First-principles data

According to DFT (r2SCAN), SrTiN2 (P4/nmm) has a me* in the ab plane of 0.22 m₀.
At the DFT (r2SCAN) level, Y4Co2InGe4 (C2/m) shows a ħω_p of 1.85 eV, a root mean square (RMS) electron velocity on the Fermi surface of 2.92 ×10⁵ m/s, a product of electrical resistivity ρ and carrier mean free path λ of 45.2 ×10⁻¹⁶ Ω m², a min. plasma freq. of 1.02 eV, a highest plasma frequency ωp in any direction of 2.55 eV and a resistivity scaling figure of merit ρλ for the best axis of 24.8 ×10⁻¹⁶ Ω m².
According to DFT (r2SCAN), Y8NSe4S3 (R-3m) has a Vzz at the N nucleus of 0.14 ×10²¹ V/m², a N quadrupolar asymmetry parameter ηQ of 0.00, a magnitude of the N quadrupole coupling constant of 0.067 MHz, a max. NQR freq. (N) of 0.050 MHz, a Vzz at the S nucleus of 1.07 ×10²¹ V/m² and a S quadrupolar asymmetry parameter ηQ of 0.62.
At the r2SCAN shifted to the HSE06 gap level, Pr2TiO5 (Pnma) shows a refractive index in the long-wavelength limit of 1.99, a high-frequency relative permittivity of 3.95, a 589 nm refractive index of 2.03, an optical birefringence (λ → ∞) of 0.016, a birefringence value (Δn) at λ = 589 nm of 0.016 and an Abbe's number of 36.
At the DFT (r2SCAN) level, Au3Ga2Sn (Pmma) shows an E_f of -0.11 eV atom⁻¹.
At the DFT (r2SCAN) level, Hf2Co2Ni5 (C2/m) shows an E_f of -0.36 eV atom⁻¹.
At the DFT (r2SCAN) level, Y2Au12Si7 (P-3) shows a density of states at the Fermi level of 0.29 per eV per atom.
At the r2SCAN+rVV10 level, C6H7Cl2N (P-1) shows a Vzz at the N nucleus of 1.80 ×10²¹ V/m², a N quadrupolar asymmetry parameter ηQ of 0.07, a magnitude of the N quadrupole coupling constant of 0.890 MHz and a max. NQR freq. (N) of 0.682 MHz.
At the DFT (r2SCAN) level, Hf3Zr3CoAs2 (P-62m) shows an occupation n_4s per As atom of 1.5, an occupied As 4s band center relative to the Fermi level of -11.75 eV, an occupation n_4p per As atom of 3.7 and an occupied As 4p band center relative to the Fermi level of -3.88 eV.
At the DFT (r2SCAN) level, CaRuSi2 (P21/m) shows a Vzz at the Ca nucleus of 0.26 ×10²¹ V/m², a Ca quadrupolar asymmetry parameter ηQ of 0.54, a magnitude of the Ca quadrupole coupling constant of 0.255 MHz, a max. NQR freq. (Ca) of 0.053 MHz, a Vzz at the Ru nucleus of 4.41 ×10²¹ V/m² and a Ru quadrupolar asymmetry parameter ηQ of 0.30.
At the DFT (r2SCAN) level, MgZn2N2 (P-3m1) shows a magnitude of the Zn quadrupole coupling constant of 22.7 MHz, a max. NQR freq. (Zn) of 6.82 MHz, a Vzz at the N nucleus of 0.93 ×10²¹ V/m², a N quadrupolar asymmetry parameter ηQ of 0.00, a magnitude of the N quadrupole coupling constant of 0.461 MHz and a max. NQR freq. (N) of 0.346 MHz.
According to DFT (r2SCAN), Zr2Co3Ga4 (Fmmm) has a Vzz at the Zr nucleus of -4.63 ×10²¹ V/m², a Zr quadrupolar asymmetry parameter ηQ of 0.99, a magnitude of the Zr quadrupole coupling constant of 19.7 MHz, a max. NQR freq. (Zr) of 5.22 MHz, a Vzz at the Ga nucleus of -6.00 ×10²¹ V/m² and a Ga quadrupolar asymmetry parameter ηQ of 0.60.